Computed values

At the r2SCAN level, Ru adatom on bcc Mo(110), one per surface cell (simulation cell covering 112 Å² of surface) shows a mean Mo-Ru bond length between added atoms and the substrate of 2.59 Å.